Simulation summary

According to HSE06 hybrid DFT, calcium iridium oxide (CaIrO4) (C2/c, monoclinic) has a calculated E_g^dir of 1.38 eV.

At the HSEsol level, ytterbium mercury chloride (YbHgCl2) (P-3m1, trigonal) shows a calculated E_g^dir of 2.70 eV, a volumetric mass density of 5.55 g/cm^3 and an energy relative to competing phases of 116 meV per atom.

At the HSE06 hybrid DFT level, barium niobium technetium oxide (Ba3Nb2Tc2O12) (Pn-3m, cubic) shows a calculated E_g^dir of 1.45 eV, a volumetric mass density of 6.38 g/cm^3 and an energy relative to competing phases of 41 meV per atom.

At the HSE06 hybrid DFT level, tin tungsten oxide (SnW2O7) (P2/c, monoclinic) shows a calculated E_g^dir of 2.53 eV, a calculated fundamental gap including spin–orbit effects of 2.41 eV, a volumetric mass density of 7.37 g/cm^3 and an energy relative to competing phases of 16 meV per atom.

According to HSE06 hybrid DFT, copper magnesium vanadium oxide (Cu2Mg5V2O12) (C2/m, monoclinic) has a calculated E_g^dir of 2.43 eV and a volumetric mass density of 4.17 g/cm^3.

At the r²SCAN+U level, calcium nickel molybdenum oxide (CaNiMoO6) (P-1, triclinic) shows a calculated E_g^dir of 0.88 eV.

According to r²SCANh, gadolinium niobium oxide (Gd2Nb2O7) (Fd-3m, cubic) has a calculated E_g^dir of 1.31 eV and a volumetric mass density of 7.25 g/cm^3.

At the r²SCAN+U level, CoLaSrSbO6 (R3, rhombohedral) shows a calculated E_g^dir of 3.19 eV.

At the HSE06 hybrid DFT level, melilite-type MgSr2Si2O7 shows a calculated E_g^dir of 6.62 eV.

According to r2SCAN meta-GGA, magnesium zinc oxide (Mg3Zn2O5) (R-3m, rhombohedral) has a calculated E_g^dir of 3.13 eV.

According to HSE06 hybrid DFT, aluminum rhenium oxide (AlReO4) (C2/m, monoclinic) has a calculated E_g^dir of 0.85 eV, a volumetric mass density of 7.92 g/cm^3 and an energy relative to competing phases of 6 meV per atom.

At the HSE06 hybrid DFT level, MnBiSiO5 (C2/c, monoclinic) shows a calculated E_g^dir of 3.73 eV, a calculated fundamental gap including spin–orbit effects of 3.71 eV, a volumetric mass density of 6.45 g/cm^3 and an energy relative to competing phases of 31 meV per atom.